[r2SCAN on r2SCAN+rVV10 geometries] NH2/NH-terminated β-Si3N4(0001) with 6.0 NH2 nm⁻² and 6.0 NH nm⁻², O atom (in C8H11O2Si; bonded to C and Si; one of 2 alike) of the adsorbed product of the step N-H* + SiPh(OMe)3 → N-SiPh(OMe)2* + MeOH, surface concentration Γ = 0.67 nm⁻² (remark: the product may have lower forms): Bader charge of O (ground state) = -1.39 e, Bader charge of O (with the core hole, counting its charge) = -0.78 e, adsorbate's gain of Bader electrons with the core hole (which overstates the charge transfer) = 0.11, range of the initial-state O 1s shifts over the like atoms (highest less lowest) = 0.26 eV
[r2SCAN on r2SCAN+rVV10 geometries] Si0.5Ge0.5(100) surface with OH bound to the Si atom and H to the Ge atom of each dimer, on alternating sides of the row, surface O atom (bonded to Si, and to Mo of the adsorbate; level with the adsorbate-free surface's top heavy atom) beside the adsorbed product of the step O-H* + MoO2Cl2 → O-MoO2Cl* + HCl, surface concentration Γ = 0.82 nm⁻² (remark: one random arrangement of the alloy; the product may have lower forms; less sure, as electrons probably drifted into a level that the hole pulls down): Bader charge of O (with the core hole, counting its charge) = -0.81 e
[r²SCAN] alpha-quartz silicon dioxide in No. 154, (H(i)–Hf(Si)) defect complex, charge -1, atom: O with 1 Si at 1.63 Å and 1 Hf at 1.99 Å, 2.0 Å from the defect: Bader charge of O (ground state) = -1.44 e, change in the Bader charge of O (from the perfect crystal) = 0.18 e
[r²SCAN] monoclinic zirconium dioxide in No. 14, C(O), defect charge -2, O site with CN = 4, host d(O–Zr) = 2.15–2.27 Å: Bader charge of O (one atom 3.1 Å from the defect's centre) = -1.30 e, Bader charge of O (one atom 3.4 Å from the defect's centre) = -1.31 e, Bader charge of O (one atom 3.6 Å from the defect's centre) = -1.31 e, Bader charge of O (one atom 3.7 Å from the defect's centre) = -1.37 e, Bader charge of O (one atom 4.3 Å from the defect's centre) = -1.31 e, Bader charge of Zr (one atom 4.5 Å from the defect's centre) = 2.64 e
[r²SCAN] one additional O atom incorporated in an amorphous W2C matrix, most stable site in one supercell, with W atoms at 2.04, 2.07, 2.09 and 2.10 Å (remark: a learned potential made the glass): Bader charge of O = -1.24 e, rough partial volume of O = 7.4 Å³, largest displacement of a host atom (one of W) = 0.40 Å
[r²SCAN] beta-Ga2O3 in C2/m, Al on Ga's site next to interstitial H, charge +1, on the Ga site with 6 O at 1.94 to 2.08 Å, atom: O with 1 H at 0.98 Å and 3 Ga at 1.94 to 2.14 Å, 1.0 Å from the defect: Bader charge of O (ground state) = -1.31 e, change in the Bader charge of O (from the perfect crystal) = -0.01 e
[r2SCAN on r2SCAN+rVV10 geometries] O(2×2)/Ru(0001) surface with hcp-site O at 1/4 ML coverage, O atom (bonded to C, and to Ru of the surface; one of 2 alike) of intact adsorbed CoCp(CO)2, surface concentration Γ = 0.99 nm⁻²: Bader charge of O (ground state) = -1.11 e, Bader charge of O (with the core hole, counting its charge) = -0.74 e, adsorbate's gain of Bader electrons with the core hole (which overstates the charge transfer) = 0.85
[r²SCAN] HZO in No. 7, (H(i)–Ga(Hf)) defect complex, polar o-phase, (001) planes stacked Hf/Zr/Hf/Zr, q = -2: Bader charge of O (one atom 1.6 Å from the defect's centre) = -1.32 e, Bader charge of O (one atom 1.7 Å from the defect's centre) = -1.32 e, Bader charge of O (one atom 2.2 Å from the defect's centre) = -1.32 e, Bader charge of O (one atom 2.6 Å from the defect's centre) = -1.30 e, Bader charge of Zr (one atom 2.6 Å from the defect's centre) = 2.59 e, Bader charge of Hf (one atom 2.6 Å from the defect's centre) = 2.59 e
[r²SCAN] alpha-SnO in P4/nmm, vacancy of O next to a vacancy of O, charge +2, atom: O with 4 Sn at 2.17 to 2.36 Å, 2.5 Å from the defect (remark: the vacancy's electrons may be shared out unevenly): Bader charge of O (ground state) = -1.31 e, change in the Bader charge of O (from the perfect crystal) = 0.01 e
[r2SCAN on r2SCAN+rVV10 geometries] clean RuAl(110), O atom (bonded to C, and to Al and Ru of the surface) of intact adsorbed HCHO, surface concentration Γ = 1.00 nm⁻²: Bader charge of O (ground state) = -1.26 e, Bader charge of O (with the core hole, counting its charge) = -0.81 e, adsorbate's gain of Bader electrons with the core hole (which overstates the charge transfer) = 0.63
[r²SCAN] amorphous Al2O3 between Mo(110) electrodes with 6.2 more O per nm², added O atom (bonded to 3 Al at 1.75 to 1.91 Å; 3.5 Å into the amorphous Al2O3 from the electrode's outer plane) at interstitial O (3.5 Å into the amorphous Al2O3 from the electrode's outer plane) in a stack (remark: one small model of the interface; the stack has a lower, rebuilt form; includes a wider rearrangement of the stack): Bader charge of O (ground state) = -1.72 e, gain of electrons on the atom with a core hole (in the bands within about 1 eV of the Fermi level) = 0.00
[r2SCAN on r2SCAN+rVV10 geometries] Mo(110), with half a layer of O in threefold hollows (2×1), surface O atom (bonded to 3 Mo, and to Ru of the adsorbate; 0.1 Å above the adsorbate-free surface's top heavy atom) beside reacted tricarbonyl(1,3-cyclohexadiene)ruthenium (split into C8H8O2Ru (on Mo and O) and CO (on Mo)), coverage 0.89 per nm² (remark: other products may be lower): Bader charge of O (ground state) = -1.11 e, Bader charge of O (with the core hole, counting its charge) = -0.77 e
[r²SCAN] IGZO in No. 10, S(O), Ga and Zn in ordered rows, 0 charge state, oxygen site bonded to 1 Ga at 1.94 Å and 3 In at 2.21–2.23 Å: Bader charge of O (one atom 4.6 Å from the defect's centre) = -1.30 e, Bader charge of O (one atom 5.2 Å from the defect's centre) = -1.30 e, Bader charge of O (mean over 3 atoms 5.3 Å from the defect's centre) = -1.30 e, Bader charge of O (one atom 5.4 Å from the defect's centre) = -1.30 e
[r²SCAN] bixbyite indium(III) oxide, C(O), in the q = +4 charge state (remark: metastable, as the same atoms form a lower defect): Bader charge of O (mean over 2 atoms 3.0 Å from the defect's centre) = -1.27 e, Bader charge of O (mean over 2 atoms 3.2 Å from the defect's centre) = -1.26 e, Bader charge of O (one atom 3.4 Å from the defect's centre) = -1.26 e, Bader charge of In (one atom 3.5 Å from the defect's centre) = 1.86 e, Bader charge of In (mean over 3 atoms 3.6 Å from the defect's centre) = 1.91 e
[r²SCAN] InAs in F-43m, O on As's site at the coherent twin boundary on (111), a rotation twin, charge +1: Bader charge of O (on the site nearest the fault plane) = -1.26 e, distance from O to its nearest atom (on the site nearest the fault plane) = 2.2 Å, Bader charge of O (far from the fault) = -1.26 e, distance from O to its nearest atom (far from the fault) = 2.205 Å
[r²SCAN] antiferrodistortive STO, H(i), in the q = +1 charge state: Bader charge of O (one atom 4.0 Å from the defect's centre) = -1.27 e
[r2SCAN on r2SCAN+rVV10 geometries] adsorbate-free Cu(100), O atom (bonded to 4 Cu of the surface) of reacted O3 (split into O (on Cu) and O2 (on Cu)), surface concentration Γ = 0.99 nm⁻² (remark: other products may be lower): Bader charge of O (ground state) = -1.03 e, Bader charge of O (with the core hole, counting its charge) = -0.75 e, adsorbate's gain of Bader electrons with the core hole (which overstates the charge transfer) = 0.75
[r2SCAN on r2SCAN+rVV10 geometries] pristine (010) facet of Pnma NiSi (smallest lattice constant b), O atom (bonded to C, and to Si of the surface; O-C 1.26 Å, O-surface Si 1.81 Å) of intact adsorbed Mo(CO)6, surface concentration Γ = 0.89 nm⁻² (remark: the thin slab distorts; the surface is metastable, as it has a lower form; at best metastable, as a reacted form is lower; a bond of the surface opens): Bader charge of O (ground state) = -1.38 e, Bader charge of O (with the core hole, counting its charge) = -0.86 e, adsorbate's gain of Bader electrons with the core hole (which overstates the charge transfer) = 0.74
[r2SCAN on r2SCAN+rVV10 geometries] bare monoclinic-phase HfO2 (-111) substrate, surface O atom (bonded to 3 Hf, and to Mo of the adsorbate; 0.6 Å below the adsorbate-free surface's top heavy atom) beside the adsorbed product of the step MoF6 → MoF5* + F*, surface concentration Γ = 0.76 nm⁻² (remark: the product may have lower forms): Bader charge of O (ground state) = -1.28 e, Bader charge of O (with the core hole, counting its charge) = -0.81 e
[r²SCAN] rutile stannic oxide in No. 136, (Zn(Sn)–Nb(Sn)) defect complex, in the q = -1 charge state: Bader charge of O (mean over 2 atoms 1.4 Å from the defect's centre) = -1.18 e, Bader charge of O (mean over 2 atoms 2.5 Å from the defect's centre) = -1.26 e, Bader charge of O (mean over 2 atoms 2.7 Å from the defect's centre) = -1.27 e, Bader charge of O (mean over 2 atoms 3.4 Å from the defect's centre) = -1.29 e, Bader charge of O (mean over 2 atoms 3.5 Å from the defect's centre) = -1.29 e, Bader charge of Sn (mean over 4 atoms 4.5 Å from the defect's centre) = 2.57 e
[r²SCAN] monoclinic HfO2(010) between Pt(111) electrodes, O atom (bonded to 4 Hf at 2.13 to 2.31 Å; 4.2 Å into the monoclinic HfO2(010) from the electrode's outer plane) in a stack (remark: one small model of the interface): Bader charge of O (ground state) = -1.35 e, gain of electrons on the atom with a core hole (in the bands within about 1 eV of the Fermi level) = 0.00
[r2SCAN on r2SCAN+rVV10 geometries] adsorbate-free Rh(111), O atom (bonded to C, and to Rh of the surface) of intact adsorbed EtCOOH, surface concentration Γ = 1.01 nm⁻²: Bader charge of O (ground state) = -1.17 e, Bader charge of O (with the core hole, counting its charge) = -0.73 e, adsorbate's gain of Bader electrons with the core hole (which overstates the charge transfer) = 0.55
[r²SCAN] orthorhombic Hf0.5Zr0.5O2 film between (001)-oriented tungsten electrodes, with 6.0 extra oxygen atoms per square nanometer, O atom (bonded to 1 W at 2.02 Å and 2 Hf at 2.11 to 2.32 Å; 1.7 Å into the orthorhombic Hf0.5Zr0.5O2 from the electrode's outer plane that the polarization points away from) in a stack (remark: one small model of the interface; the stack has a lower, rebuilt form): Bader charge of O (ground state) = -1.28 e, gain of electrons on the atom with a core hole (in the bands within about 1 eV of the Fermi level) = -0.02
[r2SCAN on r2SCAN+rVV10 geometries] hydroxylated hexagonal La2O3(0001), with 10.0 OH per nm², O atom (in CH3O3S; bonded to S, and to La of the surface; accepting an H bond from O) of the adsorbed product of the step OH* + MeSO3H → O3SMe* + H2O, coverage 0.83 per nm² (remark: one of several forms of this termination; the surface is metastable, as it has a lower form; the product may have lower forms; a little less sure, as it converged slowly): Bader charge of O (with the core hole, counting its charge) = -0.77 e, adsorbate's gain of Bader electrons with the core hole (which overstates the charge transfer) = 0.12
[r²SCAN] dititanium nitride in No. 136, O trapped at a vacancy of Ti, 5 Ti and 2 N around the oxygen atom: Bader charge of O = -1.33 e, Bader volume of O = 10.7 Å³
[r2SCAN on r2SCAN+rVV10 geometries] bixbyite Y2O3(111) fluorinated to 3.1 bridge-bonded F atoms nm⁻², surface O atom (bonded to 3 Y; 0.5 Å below the surface's top heavy atom; one of 9 alike): Bader charge of O (ground state) = -1.45 e, Bader charge of O (with the core hole, counting its charge) = -0.85 e, range of the initial-state O 1s shifts over the like atoms (highest less lowest) = 0.16 eV
[r2SCAN on r2SCAN+rVV10 geometries] Ir(111) with a quarter monolayer of O adsorbed at fcc hollows in a (2×2) pattern, surface O atom (bonded to H and Ir, and to Si of the adsorbate; donating an H bond to Cl; 1.0 Å above the adsorbate-free surface's top heavy atom) beside reacted SiHCl3 (split into Cl2Si (on Ir and O), H (on O) and Cl (on Ir)), surface concentration Γ = 0.98 nm⁻² (remark: other products may be lower): Bader charge of O (ground state) = -1.39 e, Bader charge of O (with the core hole, counting its charge) = -0.90 e
[r²SCAN] sinoite (disilicon dinitride oxide), (H(i)–O(N)) defect complex, charge 0, atom: O with 2 Si at 1.63 Å, part of the defect: Bader charge of O (ground state) = -1.62 e, change in the Bader charge of O (from the perfect crystal) = 0.02 e
[r²SCAN] alpha-Al2O3 in R-3c, Hf on Al's site next to interstitial H, charge 0: Bader charge of O (mean over 3 atoms 1.9 Å from the defect's centre) = -1.55 e, Bader charge of Al (one atom 2.6 Å from the defect's centre) = 2.51 e, Bader charge of O (mean over 3 atoms 2.7 Å from the defect's centre) = -1.67 e, Bader charge of O (mean over 3 atoms 2.9 Å from the defect's centre) = -1.60 e, Bader charge of Al (one atom 2.9 Å from the defect's centre) = 2.51 e, Bader charge of Al (mean over 3 atoms 3.0 Å from the defect's centre) = 2.51 e
[r2SCAN on r2SCAN+rVV10 geometries] bare Ta(110), O atom (in C2H3O; bonded to C, and to 3 Ta of the surface) of reacted acetic acid (split into C2H3O (on Ta) and OH (on Ta)), coverage 0.81 per nm² (remark: other products may be lower): Bader charge of O (ground state) = -1.18 e, Bader charge of O (with the core hole, counting its charge) = -0.76 e, adsorbate's gain of Bader electrons with the core hole (which overstates the charge transfer) = 0.65
[r²SCAN] zincite (zinc(II) oxide), (S(O)–Na(Zn)) defect complex, charge +3, atom: O with 1 S at 1.63 Å, 2 Zn at 2.13 to 2.15 Å and 1 Na at 2.29 Å, 1.5 Å from the defect: Bader charge of O (ground state) = -1.24 e, change in the Bader charge of O (from the perfect crystal) = 0.03 e
[r2SCAN on r2SCAN+rVV10 geometries] clean GaAs(110), O atom (in O2; bonded to O, and to As of the surface) of reacted O3 (split into O2 (on As and Ga) and O (on Ga)), surface concentration Γ = 0.74 nm⁻² (remark: other products may be lower): Bader charge of O (ground state) = -0.51 e